{"formula": "Ba3GeO", "sg": "Pnma", "xc": "r2SCANh", "E_f [eV/atom]": -1.52}
{"formula": "trigonal Sc2Be24C9N6", "sg": "P-31m", "xc": "r²SCAN", "E_f [eV/atom]": -0.64}